First-principles data

non-crystalline SiO₂ with 4.1 surface OH groups per square nanometer, reaction [C2H3O2]* + Ru(tmm)(CO)3 → [C2H3O2]Ru(tmm)(CO)2* + CO (Ru(tmm)(CO)3 = tricarbonyl(trimethylenemethane)ruthenium) at a full inhibitor layer of acetic acid (bound by AcOH + OH* → C2H3O2* + H2O; 3.4 per nm²), 1.45 nm² supercell, gas pressure 10 Pa by transition-state theory on ωB97M-V//r2SCAN+rVV10 (remark: not checked against measurements; an unconfirmed saddle; one patch of a glass that a learned potential made; the slab has a lower form; with estimated vibrations) -> kB T² d ln k/dT for the reaction from the adsorbed state at 250 °C 1.67 eV, log10(k/s⁻¹) from the adsorbed state at 250 °C -4.2, log10 kr (reverse reaction, kr in s⁻¹) at 250 °C 7.0, log10 of the reaction probability per surface collision at 250 °C -16.5
clean tungsten (110) surface, reaction [C2H6N]* + HfI4 → I* + [C2H6N]HfI3 at a full inhibitor layer of bis(dimethylamino)dimethylsilane (bound by SiMe2(NMe2)2 → SiC4H12N* + C2H6N*; 1.3 per nm²), 1.48 nm² supercell, gas pressure 10 Pa by transition-state theory on r2SCAN+rVV10 (remark: not checked against measurements; an unconfirmed saddle; with estimated vibrations) -> kB T² d ln k/dT for the reaction from the adsorbed state at 250 °C 0.74 eV, log10 of the frequency factor for reaction of the adsorbed molecule in s⁻¹ at 250 °C 12.9, log10(k/s⁻¹) from the adsorbed state at 250 °C 5.8, log10 kr (reverse reaction, kr in s⁻¹) at 250 °C -2.9, log10 of the reaction probability per surface collision at 250 °C -7.5
amorphous Si3N4 with 4.3 NH2 and 4.3 NH per nm², reaction N-H* + SiPh(OMe)3 → N-SiPh(OMe)2* + MeOH (SiPh(OMe)3 = trimethoxy(phenyl)silane), 1.16 nm² cell, gas at 10 Pa by transition-state theory on ωB97M-V//r2SCAN+rVV10 (remark: r2SCAN+rVV10 missed its lab check on sticking probabilities; its edge-sharing tetrahedra may be unusually reactive; one patch of a glass that a learned potential made; the adsorbed and transition states count from slightly different forms of the surface; the slab has a lower form) -> kB T² d ln k/dT for the reaction from the adsorbed state at 250 °C 1.32 eV, log10(k/s⁻¹) from the adsorbed state at 250 °C -1.9
non-crystalline Al₂O₃ with 7.2 surface OH groups per square nanometer, reaction [C2H3O2]* + Mo(MeCp)(CO)2(NO) → [C2H3O2]Mo(MeCp)(CO)(NO)* + CO (Mo(MeCp)(CO)2(NO) = dicarbonyl(methylcyclopentadienyl)(nitrosyl)molybdenum) at a full inhibitor layer of acetic acid (bound by AcOH + OH* → C2H3O2* + H2O; 5.4 per nm²), 1.11 nm² supercell, gas pressure 10 Pa by transition-state theory on HSE06-D3(BJ)//r2SCAN+rVV10 (remark: not checked against measurements; from a constrained structure, not a true saddle; one patch of a glass that a learned potential made; the reference layer relaxed to a lower form; the slab has a lower form; with estimated vibrations) -> kB T² d ln k/dT for the reaction from the adsorbed state at 250 °C 1.65 eV, log10(k/s⁻¹) from the adsorbed state at 250 °C -4.1, log10 kr (reverse reaction, kr in s⁻¹) at 250 °C 8.9, log10 of the reaction probability per surface collision at 250 °C -16.9
pristine TiN(100), reaction [CHO2]* + MoCl5 → Cl* + [CHO2]MoCl4* at a full inhibitor layer of HCOOH (bound by HCOOH → CHO2* + ½ H2; 5.6 per nm²), 1.78 nm² supercell, gas pressure 10 Pa by transition-state theory on rev-vdW-DF2//r2SCAN+rVV10 (remark: not checked against measurements; each molecule is taken to wait as the bound ion; from a constrained structure, not a true saddle; the adsorbed precursor is ionized, so this holds only at about one per cell; with estimated vibrations) -> kB T² d ln k/dT for the reaction from the adsorbed state at 400 °C 1.22 eV, log10(k/s⁻¹) from the adsorbed state at 400 °C 2.2, log10 of the site-normalized forward reaction rate in s⁻¹ at 400 °C, treating the reaction as irreversible -3.3
bare Mo(110), reaction [C6H5N]H* + Mo(NMe2)4 → [C6H5N]Mo(NMe2)3* + HNMe2 (Mo(NMe2)4 = tetrakis(dimethylamido)molybdenum) at a full inhibitor layer of aniline (bound by aniline → C6H6N* + ½ H2; 2.6 per nm²), 1.54 nm² cell, gas at 10 Pa by transition-state theory on rev-vdW-DF2//r2SCAN+rVV10 (remark: not checked against measurements; with estimated vibrations) -> kB T² d ln k/dT for the reaction from the adsorbed state at 250 °C 1.67 eV, log10(k/s⁻¹) from the adsorbed state at 250 °C -6.7, log10 kr (reverse reaction, kr in s⁻¹) at 250 °C 1.9, log10 of the reaction probability per surface collision at 250 °C -20.0
bare C54-TiSi2(001), reaction [C4H9O3P]* + Ru(tmm)(CO)3 → [C4H9O3P]Ru(tmm)(CO)2* + CO (Ru(tmm)(CO)3 = tricarbonyl(trimethylenemethane)ruthenium) at a full inhibitor layer of butylphosphonic acid (bound by BuPO3H2 → PC4H10O3* + H*; 3.8 per nm²), 1.57 nm² cell, gas at 10 Pa by transition-state theory on rev-vdW-DF2//r2SCAN+rVV10 (remark: not checked against measurements; the slab has a lower form; with estimated vibrations) -> kB T² d ln k/dT for the reaction from the adsorbed state at 250 °C 2.18 eV, log10(k/s⁻¹) from the adsorbed state at 250 °C -9.6, log10 kr (reverse reaction, kr in s⁻¹) at 250 °C 11.0, log10 of the reaction probability per surface collision at 250 °C -22.3
clean copper (111) surface, reaction [C5H7O2]* + Zr(NMe2)4 → NMe2* + [C5H7O2]Zr(NMe2)3* (Zr(NMe2)4 = tetrakis(dimethylamido)zirconium) at a full inhibitor layer of acetylacetone (enol) (bound by Hacac → C5H7O2* + ½ H2; 2.7 per nm²), 1.48 nm² supercell, gas pressure 10 Pa by transition-state theory on optB88-vdW//r2SCAN+rVV10 (remark: not checked against measurements; from a constrained structure, not a true saddle; with estimated vibrations) -> kB T² d ln k/dT for the reaction from the adsorbed state at 250 °C 0.31 eV, log10(k/s⁻¹) from the adsorbed state at 250 °C 6.2, log10 of the site-normalized forward reaction rate in s⁻¹ at 250 °C, treating the reaction as irreversible -1.1
clean ruthenium (0001) surface, reaction Ru(EtCp)2 → C14H17Ru* + H* (by C-H scission; Ru(EtCp)2 = bis(ethylcyclopentadienyl)ruthenium) at a full inhibitor layer of methanesulfonic acid (bound by MeSO3H → CH3SO3* + ½ H2; 5.7 per nm²), 1.57 nm² supercell, gas pressure 10 Pa by transition-state theory on rev-vdW-DF2//r2SCAN+rVV10 (remark: not checked against measurements; an inhibitor lifts off the surface, over an unknown barrier; includes a rearrangement of the surface; the inhibitors move aside, over an unknown barrier; with estimated vibrations) -> kB T² d ln k/dT for the reaction from the adsorbed state at 250 °C 1.66 eV, log10(k/s⁻¹) from the adsorbed state at 250 °C -3.2, log10 kr (reverse reaction, kr in s⁻¹) at 250 °C 7.5, log10 of the reaction probability per surface collision at 250 °C -15.9
non-crystalline HfO₂ with 6.7 surface OH groups per square nanometer, reaction [C5H7O2]* + Ru(tmm)(CO)3 → [C5H7O2]Ru(tmm)(CO)2* + CO (Ru(tmm)(CO)3 = tricarbonyl(trimethylenemethane)ruthenium) at a full inhibitor layer of acetylacetone (enol) (bound by Hacac + OH* → C5H7O2* + H2O; 3.3 per nm²), less one molecule per cell,, 1.19 nm² supercell, gas pressure 10 Pa by transition-state theory on HSE06-D3(BJ)//r2SCAN+rVV10 (remark: not checked against measurements; an unconfirmed saddle; one patch of a glass that a learned potential made; with estimated vibrations) -> kB T² d ln k/dT for the reaction from the adsorbed state at 250 °C 2.23 eV, log10(k/s⁻¹) from the adsorbed state at 250 °C -8.3, log10 kr (reverse reaction, kr in s⁻¹) at 250 °C 4.1, log10 of the reaction probability per surface collision at 250 °C -21.5
amorphous TiO2 with 4.1 OH per nm², reaction O-H* + MoO2Cl2 → O-MoO2Cl* + HCl at a full inhibitor layer of bis(dimethylamino)dimethylsilane (bound by SiMe2(NMe2)2 + H* → SiC4H12N* + C2H7N; 2.0 per nm²), 1.46 nm² cell, gas at 10 Pa by transition-state theory on optB88-vdW//r2SCAN+rVV10 (remark: not checked against measurements; one patch of a glass that a learned potential made; with estimated vibrations) -> kB T² d ln k/dT for the reaction from the adsorbed state at 400 °C 1.21 eV, log10(k/s⁻¹) from the adsorbed state at 400 °C 4.2, log10 kr (reverse reaction, kr in s⁻¹) at 400 °C 9.9, log10 k_des (k_des in s⁻¹) for the gaseous product at 400 °C 13.1, log10 of the reaction probability per surface collision at 400 °C -4.2
bare Pt(111), reaction SiMe3(NMe2) → C5H14NSi* + H* (by C-H scission; SiMe3(NMe2) = (dimethylamino)trimethylsilane), 1.07 nm² cell, gas at 10 Pa by transition-state theory on optB88-vdW//r2SCAN+rVV10 (remark: r2SCAN+rVV10 missed its lab check on sticking probabilities; its electronic state is in doubt) -> kB T² d ln k/dT for the reaction from the adsorbed state at 250 °C 0.62 eV, log10(k/s⁻¹) from the adsorbed state at 250 °C 5.6, log10 kr (reverse reaction, kr in s⁻¹) at 250 °C 4.5, log10 of the reaction probability per surface collision at 250 °C -1.1
H-terminated Si(110) (one H per top-layer Si atom), reaction Si-H* + PH3 → Si-PH2* + H2, 1.25 nm² supercell, gas pressure 10 Pa by transition-state theory on optB88-vdW//r2SCAN+rVV10 (remark: r2SCAN+rVV10 missed its lab check on sticking probabilities; with estimated vibrations) -> kB T² d ln k/dT for the reaction from the adsorbed state at 250 °C 2.06 eV, log10(k/s⁻¹) from the adsorbed state at 250 °C -8.9, log10 kr (reverse reaction, kr in s⁻¹) at 250 °C -7.1, log10 of the reaction probability per surface collision at 250 °C -21.4